First-principles data

[r²SCAN] Mg6PdPt5 (Cmmm): R(450 nm) = 61 %, R(550 nm) = 62 %, R(633 nm) = 67 %, R(650 nm) = 67 %
[r²SCAN] Cu4Pd7Ti (P-3m1): R(450 nm) = 60 %, R(550 nm) = 64 %, R(633 nm) = 67 %, R(650 nm) = 66 %
[r²SCAN] O4Pt2Sr (I41/a): R(450 nm) = 12 %, R(550 nm) = 5 %, R(633 nm) = 31 %, R(650 nm) = 36 %
[r²SCAN] Zr2FeCo (Fm-3m): R(450 nm) = 51 %, R(550 nm) = 51 %, R(633 nm) = 53 %, R(650 nm) = 52 %
[r²SCAN] Cu6Zn6Zr (Immm): R(450 nm) = 55 %, R(550 nm) = 66 %, R(633 nm) = 70 %, R(650 nm) = 71 %
[r²SCAN] Sc2SiSe (Cmcm): R(450 nm) = 34 %, R(550 nm) = 36 %, R(633 nm) = 41 %, R(650 nm) = 42 %
[r²SCAN] AlTa6V (Pm-3): R(450 nm) = 58 %, R(550 nm) = 59 %, R(633 nm) = 62 %, R(650 nm) = 62 %
[r²SCAN] CaH9KRe (Pnma): R(450 nm) = 11 %, R(550 nm) = 15 %, R(633 nm) = 28 %, R(650 nm) = 28 %
[r²SCAN] Cu5Ge (R32): R(450 nm) = 62 %, R(550 nm) = 65 %, R(633 nm) = 74 %, R(650 nm) = 76 %
[r²SCAN] Pd2Si3 (P63/mmc): R(450 nm) = 46 %, R(550 nm) = 44 %, R(633 nm) = 49 %, R(650 nm) = 49 %
[r²SCAN] BaCa2NiSr (P4/mmm): R(450 nm) = 55 %, R(550 nm) = 48 %, R(633 nm) = 52 %, R(650 nm) = 54 %
[r²SCAN] In2Mg5 (Ibam): R(450 nm) = 81 %, R(550 nm) = 78 %, R(633 nm) = 79 %, R(650 nm) = 79 %
[r²SCAN] BaAuGe2 (Cmcm): R(450 nm) = 35 %, R(550 nm) = 44 %, R(633 nm) = 42 %, R(650 nm) = 43 %
[r²SCAN] CaPt2Sn2 (P4/nmm): R(450 nm) = 47 %, R(550 nm) = 64 %, R(633 nm) = 66 %, R(650 nm) = 67 %
[r²SCAN] LaPt2GaAl (I-4m2): R(450 nm) = 38 %, R(550 nm) = 54 %, R(633 nm) = 66 %, R(650 nm) = 68 %
[r²SCAN] Al4MnNi5 (P4/mmm): R(450 nm) = 41 %, R(550 nm) = 40 %, R(633 nm) = 45 %, R(650 nm) = 47 %
[r²SCAN] YHfB4 (P6/mmm): R(450 nm) = 46 %, R(550 nm) = 40 %, R(633 nm) = 36 %, R(650 nm) = 34 %
[r²SCAN] Y3Mg3Ag2Ga (P-62m): R(450 nm) = 60 %, R(550 nm) = 61 %, R(633 nm) = 61 %, R(650 nm) = 60 %
[r²SCAN] Mg8NiPt2 (C2/m): R(450 nm) = 69 %, R(550 nm) = 71 %, R(633 nm) = 71 %, R(650 nm) = 71 %
[r²SCAN] PdSn3Y (Cmmm): R(450 nm) = 56 %, R(550 nm) = 58 %, R(633 nm) = 59 %, R(650 nm) = 59 %
[r²SCAN] As2MnRbRu (I-4m2): R(450 nm) = 35 %, R(550 nm) = 32 %, R(633 nm) = 40 %, R(650 nm) = 40 %
[r²SCAN] Ir3NiSi4Zr2 (P-4m2): R(450 nm) = 50 %, R(550 nm) = 46 %, R(633 nm) = 52 %, R(650 nm) = 54 %
[r²SCAN] LaRu2Si4Y (Pm): R(450 nm) = 43 %, R(550 nm) = 44 %, R(633 nm) = 42 %, R(650 nm) = 41 %
[r²SCAN] GaSrZn2 (Amm2): R(450 nm) = 59 %, R(550 nm) = 54 %, R(633 nm) = 54 %, R(650 nm) = 54 %